DFT results

Co on Ge's site in diamond-cubic Ge (Fd-3m) (at the measured lattice, charge -2, spin 3/2, about Td symmetry, nucleus: Ge with 4 Ge at 2.44 to 2.46 Å, 3.97 Å from the atom with the most spin, mean of 12 alike) was studied in HSE06 hybrid DFT (remark: the isotropic part lacks core polarization), where its ⁷³Ge isotropic HF parameter a equals -4.06 MHz and its ⁷³Ge dipolar hyperfine constant T (A∥ = a_iso + 2T) equals -0.21 MHz.

Within HSE06 hybrid DFT, substitutional gallium on the silicon site paired with substitutional gallium on the silicon site (GaSi–GaSi) in zinc-blende SiGe (an ordered alloy, charge -1, spin 1/2, about C2v symmetry, nucleus: Ge with 3 Si at 2.39 to 2.40 Å and 1 Ga at 2.45 Å, 3.92 Å from the atom with the most spin, mean of 2 alike) (remark: the cell is far too small for this state; the isotropic part lacks core polarization) is found to have a ⁷³Ge isotropic HF parameter a of -8.17 MHz and a ⁷³Ge dipolar hyperfine constant T (A∥ = a_iso + 2T) of -3.68 MHz.

Within DD-PBE0 on HSE06 geometries, substitutional arsenic on the germanium site paired with substitutional arsenic on the germanium site (AsGe–AsGe) in rutile GeO₂ (charge +1, spin 1/2, about C2v symmetry, nucleus: Ge with 6 O at 1.85 to 1.92 Å, 2.87 Å from the atom with the most spin) (remark: this charge is never the stable one; the isotropic part lacks core polarization) is found to have a ⁷³Ge isotropic HF parameter a of -22.3 MHz and a ⁷³Ge dipolar hyperfine constant T (A∥ = a_iso + 2T) of -0.06 MHz.

Ge on Ga's site next to Ti on Ga's site in beta-Ga2O3 (C2/m) (charge +1, spin 1/2, on the Ga site with 4 O at a mean 1.84 Å and the Ga site with 6 O at a mean 2.00 Å, about C1 symmetry, nucleus: Ge with 4 O at 1.75 to 1.77 Å, part of the defect, 3.34 Å from the atom with the most spin) was studied in DD-PBE0 on HSE06 geometries (remark: rough, as it's sensitive to the k-mesh; the isotropic part lacks core polarization), where its ⁷³Ge isotropic HF parameter a equals -9.29 MHz and its ⁷³Ge dipolar hyperfine constant T (A∥ = a_iso + 2T) equals -0.26 MHz.